First-principles data

Q: What does GGA-PBE give for C2ScV(11-20) (#166) (7.7 Å slab)?
A: The surface energy is 2.5 J m-2.